- Mg5TeSe4 [P3m1]: r²SCAN+rVV10 shifted to the HSE06 gap calculated onset above band gap 1.03 eV, onset of direct absorption at 10 per μm 4.55 eV, direct absorption at 589 nm 0.00 per μm, efficiency of an ideal solar cell 0.5 μm thick by direct absorption 2.6 %
- Na₂LaNdSe₄ [P2/m, #10]: r²SCAN+rVV10 shifted to the HSE06 gap (remark: 4f levels left out) calculated onset above band gap 0.60 eV, onset of direct absorption at 10 per μm 3.33 eV, direct absorption at 589 nm 0.00 per μm, efficiency of an ideal solar cell 0.5 μm thick by direct absorption 2.7 %